With r²SCAN, we obtain for SrRh4Sb12 in Im-3 a volume of 24 Å^3/atom.

Calculations on Sr3NAt3 in C2/m with r2SCAN+rVV10 yield a volume of 38 Å^3/atom.

Calculations on YCuGa2 in Cmmm with r²SCAN yield a volume of 18 Å^3/atom.

With r²SCAN, we obtain for Y3RhIr2Al2Sn in Amm2 a volume of 20 Å^3/atom.